Calculated properties

When N on O's site near the interface of amorphous HfO2 on amorphous InGaZn4O7 (0.2 Å into the amorphous InGaZn4O7 from interface 2, at a site bonded to 2 Hf + 1 Zn) is calculated with HSE (remark: one site in one model; includes a wider rearrangement of the stack; not converged with the cell's size; this method missed its lab check; includes rebonding), the vertical charge transition level above the VBM of amorphous InGaZn$_4$O$_7$ (charge +5 → +4) is 2.85 eV, the lattice relaxation energy following the vertical +5 → +4 transition is 1.84 eV and the configuration-coordinate difference ΔQ between the +5 and +4 charge states is 15.5 amu^½ Å.